First-principles data

- W (wolfram) [#229], V replacing W at the coherent twin interface with (112) twin plane: r²SCAN (remark: not checked against measurements) E_seg at the site nearest the fault plane, negative for binding 0.166 eV, minimum segregation energy among sites near the fault, negative if attractive 0.077 eV